Simulation summary

| Compound | System | Method | Remark | Thermochemical threshold energy at 0 K [eV] |
|---|---|---|---|---|
| the gas-phase dissociative electron attachment e⁻ + MoCl5(SMe) → MoCl4(SMe)⁻ + Cl | - | r2SCAN-D4//ωB97X-D3(BJ) | not checked against measurements | -2.24 |
| GaH(NiPr$_2$)⁻ + H dissociation channel of electron attachment to an isolated GaH$_2$(NiPr$_2$) molecule | - | r2SCAN-D4//ωB97X-D3(BJ) | not checked against measurements | 2.04 |
| production of SH⁻ plus In(SH)$_2$ by dissociative attachment of a free electron to vapor-phase In(SH)$_3$ | - | B2GP-PLYP-D3(BJ)//ωB97X-D3(BJ) | not checked against measurements | 0.83 |
| B(CF$_3$)Cl + Cl⁺ + 2e⁻ channel in the electron ionization of gas-phase B(CF$_3$)Cl$_2$ | - | r2SCAN-D4//ωB97X-D3(BJ) | not checked against measurements | 18.15 |
| ion-pair production in the gas phase (e + Mo(CO)(N$_2$) → N$_2$⁺ + Mo(CO)⁻ + e) | - | ωB97M-V//ωB97X-D3(BJ) | not checked against measurements; unsure, as CCSD(T) disagrees; a ground state's spin is unsure; spin-contaminated | 15.75 |
| electron-induced dipolar dissociation (DD) of an isolated BeCl molecule into Be⁺ and Cl⁻ | - | r2SCAN-D4//ωB97X-D3(BJ) | not checked against measurements | 9.56 |
| production of CH⁻ plus CH$_2$ by dissociative attachment of a free electron to vapor-phase C$_2$H$_3$ | parent molecule: vinyl radical | r2SCAN-D4//ωB97X-D3(BJ) | not checked against measurements | 5.58 |
| gas-phase ion-pair formation e⁻ + tBuNHNH2 → CH3C(CH2)(CH3)NHNH2⁺ (rearranged) + H⁻ + e⁻ | parent molecule: tert-butylhydrazine | B2GP-PLYP-D3(BJ)//ωB97X-D3(BJ) | not checked against measurements | 8.38 |
| reaction SiCl$_3$(NSi$_2$H$_6$)(g) + e⁻ → SiCl$_2$(NSi$_2$H$_6$)⁺(g) + Cl(g) + 2e⁻ | - | B2GP-PLYP-D3(BJ)//ωB97X-D3(BJ) | not checked against measurements | 11.54 |
| dissociative electron ionisation of isolated Zr(NH$_2$)$_4$ (products: Zr(NH$_2$)$_3$, NH$_2$⁺, 2 e⁻) | - | PBE0-D3(BJ)//ωB97X-D3(BJ) | not checked against measurements | 15.19 |
| the gas-phase ion-pair formation e⁻ + SiMe2(NMe2)2 → SiMe(NMe2)2⁺ + CH3⁻ + e⁻ | - | ωB97M-V//ωB97X-D3(BJ) | not checked against measurements | 8.96 |
| O⁻ formation from gaseous RuOF3 by electron-induced ion-pair dissociation, leaving RuF3⁺ | - | CCSD(T)//ωB97X-D3(BJ) | not checked against measurements; some of this molecule's thresholds have a large triples correction; a ground state's spin is unsure | 13.34 |
| WOCl$_3$(OH$_2$) + Cl⁺ + 2e⁻ channel in the electron ionization of gas-phase WOCl$_4$(OH$_2$) | - | ωB97M-V//ωB97X-D3(BJ) | not checked against measurements | 15.43 |
| electron-induced dipolar dissociation of gaseous GeH(GeH$_3$) into GeH⁺ and GeH$_3$⁻ | - | ωB97M-V//ωB97X-D3(BJ) | not checked against measurements | 8.32 |
| TiHCl⁻ + Cl dissociation channel of electron attachment to an isolated TiHCl$_2$ molecule | - | B2GP-PLYP-D3(BJ)//ωB97X-D3(BJ) | not checked against measurements; a ground state's spin is unsure | 3.82 |
| the gas-phase dissociative electron attachment e⁻ + Si(CF3)Cl3 → Si(CF3)Cl2 + Cl⁻ | - | ωB97M-V//ωB97X-D3(BJ) | not checked against measurements | 1.22 |
| gas-phase ion-pair formation e⁻ + Ti(NH2)(NMe2) → Ti(NMe2)⁺ + NH2⁻ + e⁻ | - | B2GP-PLYP-D3(BJ)//ωB97X-D3(BJ) | not checked against measurements; a structure keeps a stray imaginary mode; an electronic state is unsure | 9.34 |
| the gas-phase dissociative ionization e⁻ + ZrOI → ZrO⁺ + I + 2 e⁻ | - | r2SCAN-D4//ωB97X-D3(BJ) | not checked against measurements | 10.30 |
| gas-phase dissociative ionization e⁻ + AlMe2(CH2SiMe3) → AlMe(CH2SiMe3)⁺ (rearranged) + CH3 + 2 e⁻ | - | ωB97M-V//ωB97X-D3(BJ) | not checked against measurements | 9.16 |
| gas-phase DEA channel Al(SH) + e⁻ → Al⁻ + SH | - | PBE0-D3(BJ)//ωB97X-D3(BJ) | not checked against measurements | 3.32 |
| gas-phase dissociative electron attachment e⁻ + Ta(NEt)I3 → Ta(NEt)I2 + I⁻ | - | r2SCAN-D4//ωB97X-D3(BJ) | not checked against measurements | 0.50 |
| gas-phase dissociative electron attachment e⁻ + As(OMe)3 → As(OMe)2 + OCH3⁻ | - | PBE0-D3(BJ)//ωB97X-D3(BJ) | not checked against measurements | 1.74 |
| dissociative electron attachment to gas-phase In(allyl) yielding allyl⁻ and In | - | CCSD(T)//ωB97X-D3(BJ) | not checked against measurements; a structure keeps a stray imaginary mode | 1.44 |
| SiHClI⁻ + I dissociation channel of electron attachment to an isolated SiHClI$_2$ molecule | - | CCSD(T)//ωB97X-D3(BJ) | not checked against measurements | 0.40 |